WC-type molybdenum monocarbide / PBE / lattice constant a 2.918 Å / lattice constant c 2.826 Å [observed: a = 2.9, c = 2.82 Å (γ, WC type, phase in sintered diamond-Mo composite, X-ray diffraction)]
monoclinic Ta2NbAl9 in C2/m, No. 12 / SevenNet-0 (machine-learned potential) / volume 16.0 Å³/atom
orthorhombic ZrPbSi3Ge5 in Imm2, No. 44 / MACE-MPA-0 (machine-learned potential) / volume 24.8 Å³/atom
orthorhombic W2MoSi6 in C222, No. 21, vanadium replacing W, 1 out of 8 / PET-OMat-S (machine-learned potential) / substitution energy -0.85 eV
trigonal GaAl2PAs2 in P3m1, No. 156, neutral As monovacancy (next to 4 Al), 24-atom simulation cell, with respect to the elemental phases / r2SCAN (remark: doubtful: it includes the strain energy of another functional's geometry) / formation energy 4.35 eV
hexagonal BaAgAs in P6_3/mmc, No. 194, (11-20) slab, 11.4-Å-thick slab / r2SCAN / surface energy 0.80 J/m2
Ga4TeSe3 in P2/m, sheet, 1 layer / LDA (remark: doubtful) / electron affinity 4.13 eV
wurtzite indium(III) nitride in P6_3mc, No. 186, (10-10) slab, 12.3-Å-thick slab / SevenNet-0 (machine-learned potential) / surface energy 1.11 J/m2